First-principles data

| crystal | symmetry | case | functional | Weiss constant θ from force-theorem J_ij [K] |
|---|---|---|---|---|
| CoI6 | P4_2/n, no. 86 | transition: Néel | PBE force theorem | -10 |